Calculated properties

[PBEsol ΔSCF on r2SCAN+rVV10 geometries] hydroxylated wurtzite ZnO(0001) with a bridging OH density of 5.6 × 10¹⁴ cm⁻², surface Zn atom (bonded to 3 O, and to O of the adsorbate; 1.3 Å below the adsorbate-free surface's top heavy atom; one of 2 alike) beside the adsorbed product of the step OH* + tBuOH → OtBu* + H2O, adsorbed at an areal density of 0.92/nm² (remark: the slab has an unscreened polarization field; the slab's own field lowers the top's lines by roughly 0.2 eV against the substrate's; its calibration, in a metal, may not carry over; the product may have lower forms): EB(Zn 2p3/2) (adsorbate-free surface E_vac = 0, calibrated to one experimental line) = 1024.27 eV